Calculated properties

At the transition-state theory on r2SCAN+rVV10 (no better than guessing on published processes) level, the initial uptake of tetrakis(ethylmethylamido)hafnium with no inhibitor on amorphous WO3 with 4.1 OH per nm² (a model of tungsten's native oxide) versus amorphous SiO2 with 4.1 OH per nm² (precursor at 10 Pa) (remark: this method missed its lab check on sticking probabilities; first steps on ideal surfaces, not a film's selectivity; one patch of a glass that a learned potential made; the slab has a lower form; this approach missed its lab check on selectivity; uptake on SiO2 may be too high; uptake on oxidised W may be too high) shows a log10 of the uptake rate on oxidised W over that on SiO2 at 150 °C of 0.0, a log10 of the uptake rate on oxidised W over that on SiO2 at 250 °C of 0.0 and a log10 of the uptake rate on oxidised W over that on SiO2 at 350 °C of 0.0.